Computed values

When a Ga atom (with a share of the trapped electrons; neighbours O at 1.87, 1.89 and 1.95 Å; nearest metal Ga at 2.39 Å; 4.68 Å from the defect) at interstitial H (charge -1; as a hydroxyl; nearest metals Ga at 2.4 Å, Zn at 2.5 Å, Zn at 2.5 Å, Ga at 2.6 Å and Ga at 2.7 Å) in gallium zinc oxide (amorphous, 5 Ga per 1 Zn) is calculated with r²SCAN (remark: not checked against measurements; a learned potential made the glass; metals trap two of the electrons; includes a lasting rearrangement of the glass; without the cell's charged background, about 0.2 eV higher per unit of positive charge; with the core hole its sign may differ), the Ga 1s BE shift (initial state only) vs. mean Ga BE of the defect-free film is 0.15 eV and the initial-state Ga 1s core-level binding energy shift relative to the same atom in the defect-free structure is -0.24 eV. When a Ga atom (bonded to 5 O; 2.87 Å from the defect) at interstitial H (charge -1; as a hydroxyl; nearest metals Ga at 2.4 Å, In at 2.6 Å, Ga at 2.7 Å, Ga at 2.9 Å and Ga at 2.9 Å) in indium gallium oxide (amorphous, 1 In per 5 Ga) is calculated with r²SCAN (remark: not checked against measurements; a learned potential made the glass; metals trap two of the electrons, and in HSE06 such forms are almost never as stable as charge +1; without the cell's charged background, about 0.2 eV higher per unit of positive charge; with the core hole its sign may differ), the Ga 1s BE shift (initial state only) vs. mean Ga BE of the defect-free film is -0.44 eV and the initial-state Ga 1s core-level binding energy shift relative to the same atom in the defect-free structure is 0.02 eV. We ran r²SCAN on a Ga atom (bonded to 4 O; 3.07 Å from the defect) at an O vacancy (charge 0; the missing O was bonded to 2 Ga and 1 Zn; nearest metals Ga at 1.4 Å, Ga at 1.5 Å, Zn at 2.1 Å, Zn at 3.1 Å and Ga at 3.1 Å) in amorphous Ga-Zn oxide (Ga:Zn = 2:1) (remark: not checked against measurements; a learned potential made the glass; with the core hole its sign may differ) and found that its Ga 1s BE shift (initial state only) vs. mean Ga BE of the defect-free film is -0.21 eV and its initial-state Ga 1s core-level binding energy shift relative to the same atom in the defect-free structure is -0.01 eV.